Within PBEsol, tetragonal ordered HfIrCoIn0.5Ga0.5 (space group #115) (100% unlike-species pairs, P-4m2 ordering) is found to have a net magnetization of 0.3 Bohr magnetons per atom.
Within PBEsol, tetragonal Au5Co4 (space group #139) (antiferromagnetic order between adjacent (001) planes) is found to have a net magnetization of 0.0 Bohr magnetons per atom.
Within BEEF-vdW, CrCo5Cu2 (space group I4/mmm) (remark: doubtful) is found to have a net magnetization of 0.6 Bohr magnetons per atom.
Within vdW-DF2, orthorhombic Fe3Co13 (space group #38) is found to have a net magnetization of 1.7 Bohr magnetons per atom.